DFT results

With r²SCAN+rVV10, we obtain for the 121Sb Mössbauer resonance in Ca₃Zn₂Sb₄ (space group C2/m) a mean isomer shift against InSb of 0.19 mm/s. With r²SCAN+U+rVV10, we obtain for TlSrMnCl₅ (space group C2/c) a band centre from the valence band top (filled shells, Cl 3p) of -1.72 eV.